DFT results

When an In atom (bonded to 5 O at 2.00 to 2.64 Å) in underdense amorphous InGaZnO₄ of density 5.24 g/cm³ (defect-free, quenched sample 3) is calculated with r2SCAN with semicore states (remark: such values missed their lab check, which had only other elements; a learned potential made the glass), the ¹¹⁵In quadrupole coupling C_Q (eQV_zz/h) is 398 MHz.
When the etch step (*O)3SiF + FNO(g) → (*O)2SiF2 + *ONO (FNO breaking the Si-O back bond) on α-cristobalite SiO₂(101) slab terminated with F at an areal density of 4.9 nm⁻² (1.63 nm² cell) is calculated with transition-state theory on HSE06-D3(BJ)//r2SCAN+rVV10 with a ωB97M-V cluster correction (remark: r2SCAN+rVV10 missed its lab check on barriers; a lower path may exist), the decadic logarithm of the barrier-crossing frequency per vacant site in s⁻¹ from the gas at 1 Torr and 25 °C is -8.0, the decadic logarithm of the barrier-crossing frequency per vacant site in s⁻¹ from the gas at 1 Torr and 250 °C is -4.0, the decadic logarithm of the barrier-crossing frequency per vacant site in s⁻¹ from the gas at 1 Torr and 600 °C is -1.7, the log base 10 of the per-second reaction rate constant of the adsorbed species at 25 °C is -0.4 and the log base 10 of the per-second reaction rate constant of the adsorbed species at 250 °C is 4.5.